DFT results

Calculations on Se-site Br in 1T-stannic selenide (substituted fraction x = 1/18) with LDA yield a calculated gap between filled and empty levels of 0.000 eV.